crystal, symmetry, theory, result
Nb₅B₂P, #140, r2SCAN meta-GGA, interband ε2 (0.5 eV) 65; interband ε2 (0.75 eV) 51; interband ε2 (1 eV) 41; interband ε2 (1.25 eV) 32; interband ε2 (1.5 eV) 27; interband ε2 (2 eV) 23
CaCu₂Ga₃, #191, r2SCAN meta-GGA, interband ε2 (3 eV) 13; interband ε2 (5 eV) 8.7
Sc₃Mn₃Al₇Si₅, #194, r2SCAN meta-GGA, interband ε2 (3 eV) 18; interband ε2 (5 eV) 14
YNi₃Al₉, #155, r2SCAN meta-GGA, interband ε2 (0.5 eV) 25; interband ε2 (0.75 eV) 13; interband ε2 (1 eV) 17; interband ε2 (1.25 eV) 20; interband ε2 (1.5 eV) 23; interband ε2 (2 eV) 21
La₂Rh₅Ge₄, #69, r2SCAN meta-GGA, interband ε2 (0.5 eV) 80; interband ε2 (0.75 eV) 47; interband ε2 (1 eV) 29; interband ε2 (1.25 eV) 19; interband ε2 (1.5 eV) 13; interband ε2 (2 eV) 15
Sc₂NiAs, #38, r2SCAN meta-GGA, interband ε2 (0.5 eV) 26; interband ε2 (0.75 eV) 19; interband ε2 (1 eV) 24; interband ε2 (1.25 eV) 17; interband ε2 (1.5 eV) 20; interband ε2 (2 eV) 19
Y₂RuCu, #123, r2SCAN meta-GGA, interband ε2 (0.5 eV) 7.3; interband ε2 (0.75 eV) 17; interband ε2 (1 eV) 30; interband ε2 (1.25 eV) 31; interband ε2 (1.5 eV) 24; interband ε2 (2 eV) 17
TiCuSiAs, #129, r2SCAN meta-GGA, interband ε2 (3 eV) 17; interband ε2 (5 eV) 13
Pd2ZrGe, Cmcm, r2SCAN meta-GGA, interband ε2 (3 eV) 14; interband ε2 (5 eV) 7.5
BaSrNi₄Sn₂, #187, r2SCAN meta-GGA, interband ε2 (3 eV) 5.8; interband ε2 (5 eV) 4.3
LaAg₂Sn, #225, r2SCAN meta-GGA, interband ε2 (3 eV) 9.2; interband ε2 (5 eV) 6.6
Ca₂MgZn₃Si₄, #115, r2SCAN meta-GGA, interband ε2 (3 eV) 26; interband ε2 (5 eV) 6.9